clean In0.5Ga0.5P(110), reaction AsH3(g) → AsH2* + H* (dissociative adsorption; AsH2 goes to the Ga atom and H to the P atom) at two bonded surface atoms (bare Ga and bare P), 1.36 nm² cell / r2SCAN+rVV10 (remark: one random arrangement of the alloy) / R(As-Ga) in the transition-state geometry, new bond 2.49 Å / R(H-P) in the transition-state geometry, new bond 1.72 Å / TS bond length of the As–H bond that is cleaved 1.82 Å / lower bound on ν<sub>imag</sub> at the transition state 881 cm^-1